Calculated properties

We ran r2SCAN meta-GGA on SrCa3Pt (Pm-3m) and found that its principal plasma energy ratio ħω_p,mid/ħω_p,max is 1, its average interband ε_2 from 800 to 2500 nm is 29.4, its volume-normalized absorption cross-section of a small spherical particle in water, averaged over λ = 700–1350 nm is 7.2 μm² per μm³ and its volume-normalized absorption cross-section of a small spherical particle in water, averaged over λ = 400–700 nm is 52.6 μm² per μm³.